| Crystal | Space group | System | Theory | Remark | Result |
|---|---|---|---|---|---|
| orthorhombic Si₂GeO₆ | C222 | ε_biax = -2.4% in the (001) plane | SevenNet-0 (machine-learned potential) | - | energy relative to the unstrained structure 6.293 meV/atom; mean in-plane stress (negative in compression) -2.801 GPa |
| Hf2Ag | I4/mmm | at 6 GPa | PBEsol | - | mean atomic volume 19.0 Å³/atom |
| tetragonal ScInN₂ | P4/mmm | +1% axial strain in the [001] direction | PBE+D3(BJ)-ATM | without LO-TO splitting | highest optical phonon frequency at Γ 491 1/cm |
| trigonal AgCuCl₂ | P3m1 | ε_biax = +2.4% in the (0001) plane | GFN1-xTB (tight binding) | - | effective mass of electrons 0.70 m0 |